Computed values

Calculations on Zn_i at the As core of the Lomer edge dislocation in GaAs (F-43m, No. 216) (Burgers vector 1/2⟨110⟩, line along ⟨110⟩, glide plane (001), core structure: 5/7 ring, one defect per 16.0 Å of line) with dielectric-dependent r2SCAN hybrid on r2SCAN geometries (remark: the same calculation in r2SCAN missed its lab check in Si; may be much too strong, as the cell's other dislocations add to the shear; the crystal between the cell's cores is strongly sheared) yield a binding energy to the dislocation (positive if they attract, Fermi level 47% of the way up the gap, charge 0 at the core and +2 in the bulk) of 1.20 eV.